Simulation summary

r2SCAN predicts that CrRhPt4 in Fddd has a Cr–Pt nearest-neighbor distance of 2.73 Å, a NN Pt–Pt separation of 2.73 Å and a Rh–Pt nearest-neighbor distance of 2.73 Å. r2SCAN+U predicts that Ba₃FeNb₂O₉ in C2/m has a mass density of 6.37 g/cm³.